MgFeCl$_6$ in R$\bar{3}$, rhombohedral, spins alternating (10-10) planes / SOGGA (remark: doubtful: it includes the strain energy of another functional's geometry) / energy relative to the ferromagnetically initialized state 15.73 meV per Fe atom
Fe$_6$InGaB in P$\bar{6}$, hexagonal, no spin / AM05 (remark: doubtful: it includes the strain energy of another functional's geometry) / energy relative to the ferromagnetically initialized state 310.1 meV per Fe atom
Sr$_2$FeWO$_6$ in Fm$\bar{3}$m, cubic, no spin / WC (remark: doubtful: it includes the strain energy of another functional's geometry) / energy relative to the ferromagnetically initialized state -119.1 meV per Fe atom
FeTaTe$_3$ in P2$_1$/m, monoclinic, no spin / LDA (remark: doubtful: it includes the strain energy of another functional's geometry) / energy relative to the ferromagnetically initialized state 65.92 meV per Fe atom